Simulation summary

When CCHCHCHC(ads) on Ir(211) is calculated with rev-vdW-DF2, the nearest-neighbour C_ads–Ir_surf distance is 2.04 angstrom, the longest intra-adsorbate C-C bond length is 1.47 angstrom and the longest C-H bond length in the adsorbate is 1.10 angstrom.
We ran rev-vdW-DF2//r²SCAN+rVV10 on initially bare amorphous InGaZnO4, after replacing 3.4 O per nm² by 2 Br each (1.16 nm² cell) (remark: a rebuilt layer, which a real surface needn't reach; one patch of a glass that a learned potential made) and found that its vacuum level shift relative to the unmodified surface, referenced to the electrostatic potential deep in the slab is 0.13 eV.
When substitutional Y on the Ru site at a prismatic ⟨a⟩ edge dislocation in Ru [P6$_3$/mmc] (slip vector 1/3⟨11-20⟩, slip plane (1-100), dislocation line parallel to [0001], linear defect density 1 per 8.5 Å) is calculated with DFT (PBEsol) (remark: the same calculation in r2SCAN missed its lab check in other metals), the defect–dislocation interaction energy, with attraction counted as positive is 3.59 eV.
We ran r²SCAN+rVV10 on La in place of Hf at the 180° domain wall on (100) in polar orthorhombic (Pca21) HfO2 (with the tetragonal pattern reversed and the polar layers in register, charge -1, defect at (0, 0, 0) of the non-polar parent's cell, one defect per 51 Å² of wall, wall moving with oxygen crossing the cation plane) (remark: not checked against measurements; uncorrected for its images' field, which can attract the wall) and found that its energy barrier for the domain wall to step through the defect in the easier direction is 0.032 eV, its barrier to the wall stepping through the defect in the less favourable direction is 0.319 eV, its overall activation energy for the domain wall to cross the defect, easier direction is 0.543 eV and its highest overall energy barrier for domain-wall motion past the defect in the harder direction is 0.599 eV.
We ran r²SCAN on r²SCAN+rVV10 geometries on intact adsorbed Pt(MeCp)Me3 on bare α-Al2O3(0001) (coverage 0.73 per nm²) and found that its vacuum level (VL) shift due to the adsorbate, referenced to the adsorbate-free surface is -0.43 eV.
We ran ωB97M-V//r²SCAN+rVV10 with a CCSD(T) cluster correction on the reaction O-Si(SiCl3)Cl2* + H2O + H2O → O-Si(SiCl3)Cl(OH)* + HCl + H2O (co-reactant's ligand exchange; following O-H* + Si2Cl6 → O-Si(SiCl3)Cl2* + HCl; the grafted Si is bonded to one O of the surface; SiCl3 = trichlorosilyl) on α-cristobalite SiO2(101) with 4.9 single silanols per nm² (1.63 nm² cell) (remark: r2SCAN+rVV10 missed its lab check on barriers) and found that its E$_a$ from the adsorbed state is 0.78 eV, its E$_{TS}$ − E(separated reactants) is -0.31 eV, its reverse reaction barrier relative to the adsorbed product state is 0.34 eV and its energetic span δE, max(E$_j$ − E$_i$) with state j after state i, desorption included is 1.12 eV.
When TaPd$_2$ [Immm] (r2SCAN-relaxed structure, a < b < c) is calculated with r²SCAN + spin-orbit coupling, the ballistic conductance per unit area across the (111) plane is 0.870 ×10¹⁵ S/m².
When an unsupported (101) nanosheet comprising 12 cationic layers of orthorhombic Pca21-ZrO$_2$ (polar axis [001], coverage of 3 H$_2$O per 37 Å² on each face, with 1 H⁺ per 37 Å² shifted from the positive face to the negative face) is calculated with r²SCAN+rVV10 (remark: not checked against measurements), the polar displacement ratio u$_{mid}$/u$_{bulk}$ (mid-film component along u$_{bulk}$) is 105 %, the magnitude of the in-plane relative cation–anion displacement in the middle of the slab is 0.207 angstrom and the surface-normal component of the polar displacement at mid-thickness (cations vs. anions, toward the positive face) is 0.224 angstrom.
When the second transition state in the aqueous cleavage of the Si-O bond of Si(CH3)(OH)2-OH (a cluster model of a low-k organosilicate) by HF (3 further explicit waters, etchant at 1 mol/L, associative path; at this point: 2 H transfers) is calculated with ωB97M-V/SMD//B3LYP-D4, the Wiberg bond order (WBO) of the silicon–oxygen bond to the leaving group is 0.67, the charge of the central Si in Knizia's intrinsic atomic orbital scheme is 1.82 e and the intrinsic atomic orbital (IAO) charge of the departing oxygen is -0.89 e.
When the gas-phase dissociative ionization e⁻ + SbH2(SiMe3) → SbH2 + SiMe3⁺ + 2 e⁻ is calculated with PBE0-D3(BJ)//ωB97X-D3(BJ) (remark: not checked against measurements), the thermodynamic threshold (T = 0 K) is 8.82 eV.
When wurtzite Al0.67Sc0.33N with Ca on 2.08% of the cation sites and O on 2.08% of the anion sites (stress-free, one quasi-random Al31Sc16CaN47O cell) is calculated with r²SCAN+rVV10, the mean Al charge state from Bader partitioning, positive for electron loss is 2.49 e, the mean Sc charge state from Bader partitioning, positive for electron loss is 1.88 e, the mean Ca charge state from Bader partitioning, positive for electron loss is 1.44 e, the mean N charge state from Bader partitioning, positive for electron loss is -2.28 e and the mean O charge state from Bader partitioning, positive for electron loss is -1.55 e.
We ran r²SCAN+rVV10 on the reaction Si-CH3 + H2O → Si-OH + CH4 of one molecule with one Si-CH3 bond in organosilica glass (SiCOH) with Si:CH3 = 3:2 (model composition Si$_{27}$C$_{18}$O$_{45}$H$_{54}$) (at one 1.84 Å bond picked for a low product, with the attacked Si bonded to 3 O and 1 C, and the leaving C to 3 H and 1 Si at angles of 107°, 112° and 113° to the bond, in the product) (remark: the glass is a bond-switching model) and found that its internuclear distance r between the attacked silicon and the oxygen of the attacking molecule is 1.62 angstrom.
We ran ωB97M-V/SMD//B3LYP-D4 on wet-chemical oxidation of the Ge–Ge bond in the germanium model GeHF$_2$-GeH$_3$ with aqueous H$_2$O$_2$ as the oxidant (multistep oxidation in 1 M etchant with 3 extra explicit solvent waters) (remark: this method missed its lab check; ωB97M-V's barriers for Ge and SiGe are far above those from measured etch rates) and found that its gas-phase electronic contribution to the activation free energy at 25 °C is 3.9 kJ/mol, its implicit-solvent correction to the activation free energy at 25 °C is 55.5 kJ/mol, its zero-point correction to the Gibbs free energy barrier at 25 °C is 3.2 kJ/mol, its thermal contribution to the activation enthalpy (excluding zero-point energy) at 25 °C is -1.7 kJ/mol and its contribution of the entropy of activation to ΔG‡ at 25 °C (−TΔS‡) is 57.0 kJ/mol.
We ran PBE0-D3(BJ) on gaseous [La(OH)3]2 and found that its shortest center-to-ligand La-O distance is 2.146 angstrom, its longest La–O distance from central atom to ligand is 2.416 angstrom, its intrinsic atomic orbital partial charge on the central lanthanum is 1.34 e, its atoms-in-molecules (AIM) charge of the central La atom is 2.25 e and its d(M···M), M = central atom is 3.870 angstrom.
We ran RPBE on rescaled r²SCAN geometries on a free-standing 1.81 nm thick (110) film of MoSi2 [I4/mmm] (8 atomic layers, with 5.6 O atoms/nm² adsorbed in an ordered layer on the top face, 300 K, current along [1-10]) (remark: not checked against measurements) and found that its conductance per unit width in the ballistic limit (Fermi energy shifted by -0.2 eV) is 5.03 G₀/nm, its conductance per unit width in the ballistic limit (Fermi energy shifted by -0.1 eV) is 4.39 G₀/nm, its conductance per unit width in the ballistic limit (Fermi energy shifted by +0.1 eV) is 6.87 G₀/nm and its conductance per unit width in the ballistic limit (Fermi energy shifted by +0.2 eV) is 6.56 G₀/nm.
We ran rev-vdW-DF2 on the bond scission of adsorbed CHNH that gives CH* and NH* on the Al-terminated (110) surface of Al$_3$Ta and found that its d(C–N) at the transition state for the bond being cleaved is 2.00 angstrom, its abs(ν$_{imag}$) at the TS, rigid slab is 430 cm⁻¹, its net QTAIM charge on the adsorbate in the transition state is -2.34 e and its zero-point energy contribution to the forward activation barrier is -0.11 eV.
When H_i in a-In-Ga-Zn-O (In:Ga:Zn = 1:1:4) (charge: +1, species: hydroxyl, metal neighbors of O: Ga 1.92 Å, Zn 2.00 Å, In 2.35 Å, H to next O: 1.69 Å) is calculated with r2SCAN meta-GGA (remark: a learned potential made the glass; this method's wavenumbers just missed their lab check), the harmonic O–H stretch wavenumber is 2921 cm⁻¹, the r(O–H) is 1.008 angstrom and the q$_{Bader}$(H) is 0.63 e.
When a vacuum-separated HfO$_2$ (-111) slab containing 6 cation layers and constructed from the monoclinic structure (space group P21/c) (bare, doped with 1 N for O and 1 F for O per 44 Å² cell, dopants in the middle layers) is calculated with one-shot HSE06 on r²SCAN+rVV10 orbitals and geometries (remark: not checked against measurements), the solution energy (taking up HF and NH3 and giving off H2O) is 1.660 eV per N.
When the reaction B (second layer) + Ge (top layer) → B (top layer) + Ge (second layer) (direct exchange between the top two layers; the two bonded atoms swap places directly, with no adatom or vacancy to help) on clean Ge(001)-2×1 (2.56 nm² cell) is calculated with r²SCAN+rVV10 (remark: a bare dimer is flat rather than buckled in some state), the ΔE$_{ZPE}$ of activation is -0.04 eV and the zero-point energy correction to the reaction energy is 0.01 eV.
We ran r²SCAN+rVV10 on tricarbonyl(trimethylenemethane)ruthenium adsorbed on a full inhibitor layer of aniline (bound by aniline → C6H6N* + ½ H2; 5.4 per nm²) on bare Cu(111) slab (in-plane cell area 1.48 nm²) (remark: not checked against measurements) and found that its energy of molecular adsorption, with negative values meaning bound is -0.37 eV.
When Ta on Si's site in diamond cubic Si [Fd-3m] (net spin 1 μB at charge 0 and 2 μB at charge -1) is calculated with HSE06 hybrid DFT (remark: such values missed their lab check), the spectral width of the emission at T = 0 K (e⁻ capture, initial q = 0) is 0.07 eV and the spectral width of the emission at T = 0 K (h⁺ capture, initial q = -1) is 0.07 eV.
When an O atom (bonded to 2 In and 2 Zn; 2.90 Å from the defect) at an O vacancy holding two H (charge 0; as two H on metals; the missing O was bonded to 4 In; nearest metals In at 2.1 Å, In at 2.2 Å, In at 2.2 Å, In at 2.3 Å and Zn at 3.5 Å) in amorphous In-Zn-O with In:Zn = 1:1 is calculated with HSE06 on r²SCAN geometries (remark: such values missed their lab check; a learned potential made the glass; the sign means little, as η is near 1), the electric quadrupole coupling constant C_Q of the O-17 nucleus is 3.79 MHz.
When SiH2Br2 adsorbed on Si/Ti-terminated C54-TiSi2(131) (axes a < b < c) is calculated with detailed balance with unit sticking on optB88-vdW//rev-vdW-DF2 (remark: the same calculation in rev-vdW-DF2 missed its lab check on binding energies; an adsorbate has partly split; some starts fell apart, so it may be short-lived), the log10 k$_{des}$ (s⁻¹) at 200 °C is -4.1, the log10 k$_{des}$ (s⁻¹) at 300 °C is -0.5 and the log10 k$_{des}$ (s⁻¹) at 400 °C is 2.1.
We ran r2SCAN meta-GGA on substitutional Ti on the Sc sublattice at the L12 Al$_3$Sc Σ11[1-10](113) STGB (one Sc atom replaced by solute per 1.11 nm² of GB, 1.5 Å from the boundary plane) (remark: not checked against measurements) and found that its E$_{seg}$ relative to a substitutional site in bulk Al$_3$Sc (negative if bound) is -0.18 eV.